Calculated properties

## rhombohedral CsCd2BO3Cl2 (space group No. 155)
PBEsol results
bulk elastic modulus: 24 GPa

## tetragonal InSn3 (100) (space group No. 139), 4.7-Å-thick slab
PBEsol results
remark: doubtful
WF: 4.42 eV

## rhombohedral InAlO3 (space group No. 146), neutral interstitial H atom, relative to the pure elements, supercell of 40 atoms
r2SCAN-L results
remark: doubtful: it includes the strain energy of another functional's geometry
ΔE_f: 1.37 eV

## tetragonal YMn2B2 (100) (space group No. 139), 6.9-Å-thick slab
rVV10 results
remark: doubtful: it includes the strain energy of another functional's geometry
specific surface energy: 2.48 J m-2

## cubic LiBa4Bi3O12 (space group No. 229)
MACE-MPA-0+D3(BJ) (machine-learned potential) results
atomic volume: 15.6 Å3/atom

## monoclinic Cd3SSeTe (010) (space group No. 9), 11.3-Å-thick slab
LDA results
CBM depth below vacuum: 4.61 eV

## monoclinic ordered Sc0.875Ga0.125N (space group No. 12), substitutional O impurity at the N site (site 2 of 4), site fraction 1/24
r2SCAN+rVV10 results
substitution energy: -3.21 eV

## tetragonal Mn2Au3Al (space group No. 99), neutral Al vacancy, 24-atom simulation cell
HSE06 results
density of states within about 0.4 eV of the Fermi energy: 0.229 states/eV per atom
DOS spin polarization near E_F: 5.73 %
net magnetic moment of the simulation cell (spin only): 35.13 Bohr magnetons
maximum local spin moment: 4.479 Bohr magnetons